Calculations on AlSi on amorphous HfO2 with DFT (r2SCAN) (remark: a learned potential made the glass; this method failed a lab check: effective work function on HfO₂) yield an effective gate work function φm,eff of 3.39 eV.
With r²SCAN+rVV10 with HSE06 band edges, we obtain for tetragonal K₂UO₄(001) with a pyrite-type PdAs₂(100) overlayer (remark: this method failed a lab check: a barrier's change between two metals on one substrate) an n-type barrier height of 2.02 eV and a p-type barrier height of 1.26 eV.
With r²SCAN+rVV10 with HSE06 band edges, we obtain for hexagonal AlN(101̄0)/cubic BaS(100) a valence band step from BaS to AlN of -0.111 eV and a conduction band step from BaS to AlN of 2.47 eV.
Calculations on monoclinic ScAl₃N₄(010) [wurtzite (11-20)] grown on orthorhombic AlGaN₂(100) [wurtzite (11-20)] with r²SCAN+rVV10 yield a work of separation W_sep of 4.84 J m⁻², a minimum atom–atom distance between film and substrate of 1.86 Å and an interface dipole of -0.966 eV.
With r²SCAN+rVV10 with HSE06 band edges, we obtain for 4H SiC(112̄0)/rhombohedral MgTiO₃(011̄2) a valence band step from MgTiO₃ to SiC of 3.09 eV and a conduction band step from MgTiO₃ to SiC of 0.961 eV.
With r²SCAN+rVV10, we obtain for body-centered tetragonal In(001) grown on orthorhombic RuB₂(110), coincidence cell 3 a work of separation W_sep of 1.87 J m⁻², a minimum atom–atom distance between film and substrate of 2.34 Å and a Φ(In) − Φ(RuB₂) of -1.29 eV.
Calculations on Fm-3m MgO(100) on R3m ZrCl2(0001) with r²SCAN+rVV10 with HSE06 band edges yield a valence band step from ZrCl₂ to MgO of -1.59 eV and a conduction band step from ZrCl₂ to MgO of 3.73 eV.
With HSE06 with spin-orbit coupling where it matters, over all directions, we obtain for Ga3 O7 P1 (space group R3m) an electron effective mass of 0.37 m_e.